Simulation summary

PET-OMat-S (machine-learned potential) predicts that Ba2Ge6Te7Se in Cm, No. 8 (remark: doubtful: the cell and its end members may not have kept one structure) has an energy of mixing from BaGe3Se4 and BaGe3Te4 in the Pm structure of 12.94 meV/atom.